Computed values

Cs2HfO3 (P63/mcm) was studied in hybrid DFT (HSE06), where its calculated band gap Eg equals 4.31 eV.
Pt₃Te₂ (#155) was studied in DFT (r2SCAN), where its modulus of rigidity (G) equals 38 GPa and its elastic modulus equals 102 GPa.
Within DFT (r2SCAN), ordered BeTe₀.₂₅Se₀.₇₅ (#121) is found to have a magnetization M of 0.00 μ_B/atom.
Within DFT (r2SCAN), CoBe2 (Cmmm) is found to have a magnetization M of 0.00 μ_B/atom.
Cs₇AsTe₂ (#194) was studied in r²SCAN+rVV10, where its modulus of rigidity (G) equals 4 GPa and its elastic modulus equals 12 GPa.
CuBe₂BS₄ (#31) was studied in hybrid DFT (HSE06), where its calculated band gap Eg equals 3.66 eV.
Within HSEsol, NaMg₁₆Zn₁₅Te₃₁F (#8) is found to have a formation energy of -0.84 eV atom⁻¹.
Within hybrid DFT (HSE06), PbGe₂₄Si₁₁O₇₂ (#3) is found to have a calculated band gap Eg of 4.42 eV.
TlCu₁₂In₆Al₅S₂₄ (#5) was studied in DD-r²SCANH with spin-orbit coupling, where its calculated band gap Eg equals 1.73 eV.
The (311) surface of Ba₂PbTiO₆ (#225) was studied in r²SCAN+rVV10, where its specific surface energy equals 1.22 J/m².
Within DFT (r2SCAN), the (110) surface of SrAgCuSiTe₄ (#82) (remark: perhaps lowered by a distortion) is found to have a specific surface energy of 0.28 J/m².
Within DFT (r2SCAN), LaB2C (R-3m) is found to have a modulus of rigidity (G) of 103 GPa and an elastic modulus of 249 GPa.
The (311) surface of Cs8PdI6 (I4/mmm) was studied in r²SCAN+rVV10, where its specific surface energy equals 0.23 J/m².
Cs₂CaSnI₆ (#14) was studied in r²SCAN+rVV10, where its cell volume per atom equals 45.1 Å^3/atom.
The (114) surface of Mg₂SnTe₄ (#82) was studied in r²SCAN+rVV10 (remark: may be polar), where its specific surface energy equals 0.54 J/m².
Within r²SCAN+rVV10, the (0001) surface of Sr₉Bi₂Te₆ (#164) is found to have a specific surface energy of 0.35 J/m².
CsScThBTe2 (P3m1) was studied in DFT (r2SCAN), where its compression modulus equals 45 GPa.
Within DFT (r2SCAN), LaPrHo₂Sb₂Se₂ (#139) (remark: 4f moments left out) is found to have a magnetization M of 0.00 μ_B/atom.
Within DFT (r2SCAN), SrMg2B30C6N24 (P-3) is found to have a cell volume per atom of 9.6 Å^3/atom.
ordered Mg₀.₁₂₅Cd₀.₈₇₅Te (#216) was studied in HSE06 with spin-orbit coupling where it matters, averaged at 300 K, where its HSE06 mean hole effective mass mh* equals 0.56 m_e.
Within r²SCAN+U, BiMnO(PO₄) (#14) is found to have a mass density of 5.77 g/cm³ and an energy above the lowest-energy combination of other phases of -11 meV per atom.
Within DFT (r2SCAN), YZrAs (#129) is found to have a formation energy of -1.14 eV atom⁻¹.
The (010) surface of La₂GaN₃ (#15) (against: GaN) was studied in r²SCAN+rVV10 (remark: about 1.5 eV more on a face of like energy), where its semilocal ionization energy equals 2.51 eV and its electron affinity at the semilocal level equals 0.44 eV.
LaY₂Hf₆N₉ (#162) was studied in DFT (r2SCAN), where its modulus of rigidity (G) equals 155 GPa and its elastic modulus equals 379 GPa.
In3Bi (I-42d) (face: (0 0 1)) was studied in r²SCAN+rVV10, with faces that a learned potential relaxed and DFT didn't, where its E_f (5 nm NP, from slabs relaxed by MLIP, not DFT) equals 0.129 eV atom⁻¹.
Ca3Pt2 (R-3) (elements: metals) was studied in DFT (r2SCAN) (remark: another defect is cheaper), where its formation energy E_f of the most favorable swap defect between two different elements equals 2.63 eV.
Within DFT (r2SCAN), SrVSi₂O₆ (#15) is found to have a highest magnetic moment on any atom of 2.23 μ_B, a magnetisation μ0M of 0.00 T and a FM stabilisation energy against the most favourable competing order of -49 meV per magnetic atom.
CdZn14Al (P-6m2) was studied in r²SCAN+rVV10, where its cell volume per atom equals 14.9 Å^3/atom.
Within DFT (r2SCAN), Sc3SbTe (P4/nmm) is found to have a cell volume per atom of 24.1 Å^3/atom.
Within DFT (r2SCAN), La₄CuSb₄ (#121) is found to have a formation energy of -1.32 eV atom⁻¹.
Within hybrid DFT (HSE06), Cu2Al2Te3S (C2) is found to have a calculated band gap Eg of 2.05 eV.
MoTeO₆ (#2) was studied in r²SCAN+U, where its calculated Eg^dir equals 1.92 eV.